the reaction MoO2I2* + Si* → MoO2I* + SiI* on Mo(110) precovered with 10.7 Si per nm², 1.12 nm² cell
functional: RPBE//rev-vdW-DF2
remark: a lower path, on which other bonds change too, may exist; only an estimate, as no saddle converged; a reactant or product has no intact minimum; further bonds break past the saddle
coverage-induced shift of the transition-state energy from its clean-surface value, both relative to the gas phase: 2.55 eV

non-crystalline Ga-Zn oxide of metal composition Ga:Zn = 2:1, O atom (bonded to 3 Ga; 3.67 Å from the defect) at interstitial H (charge -1; as H on metal; nearest metals Ga at 1.6 Å, Zn at 1.8 Å, Ga at 3.0 Å, Ga at 3.1 Å and Ga at 3.2 Å)
functional: DFT-r2SCAN
remark: not checked against measurements; a learned potential made the glass; usually not the lowest form at this charge; includes a lasting rearrangement of the glass; without the cell's charged background, about 0.2 eV higher per unit of positive charge; with the core hole its sign may differ
initial-state chemical shift of the O 1s binding energy from its mean in the defect-free film: 0.23 eV
initial-state O 1s core-level binding energy shift relative to the same atom in the defect-free structure: 0.01 eV